Simulation summary

HSEsol gives a (11-20)-oriented Pb2STe surface (R-3m, No. 166) (8.9-Å-thick slab) a calculated band gap of 1.7 eV.